Simulation summary

[r²SCAN] amorphous In-Ga oxide (In:Ga = 1:2), Ga atom (bonded to 4 O; 2.78 Å from the defect) at interstitial H (charge -1; as H on metal; nearest metals Ga at 1.6 Å, In at 2.1 Å, Ga at 2.8 Å, Ga at 2.8 Å and Ga at 2.8 Å) (remark: such values missed their lab check; a learned potential made the glass; usually not the lowest form at this charge): NQCC C_Q for Ga-71 = -9.8 MHz, quadrupolar asymmetry = 0.34
[r²SCAN] amorphous Ga-Zn oxide (Ga:Zn = 2:1), Ga atom (bonded to 5 O; 3.68 Å from the defect) at an O vacancy (charge 0; the missing O was bonded to 2 Ga and 1 Zn; nearest metals Ga at 1.4 Å, Zn at 1.7 Å, Ga at 1.8 Å, Zn at 3.3 Å and Ga at 3.5 Å) (remark: such values missed their lab check; a learned potential made the glass): NQCC C_Q for Ga-71 = -9.8 MHz, quadrupolar asymmetry = 0.77
[HSE06 on r2SCAN geometries] a-InGaZnO (In:Ga:Zn = 1:1:4), Ga atom (bonded to 4 O; 3.76 Å from the defect) at an O vacancy (charge +2; the missing O was bonded to 4 Zn; nearest metals Zn at 1.9 Å, Zn at 2.0 Å, Zn at 2.2 Å, Zn at 2.5 Å and Zn at 3.4 Å) (remark: such values missed their lab check; a learned potential made the glass; includes a lasting rearrangement of the glass): NQCC C_Q for Ga-71 = -11.4 MHz
[LAK on r2SCAN geometries] amorphous In-Ga-O with In:Ga = 1:1, Ga atom (bonded to 4 O at 1.82 to 1.88 Å), quenched sample no. 5, free of defects (remark: such values missed their lab check; a learned potential made the glass): NQCC C_Q for Ga-71 = 34.1 MHz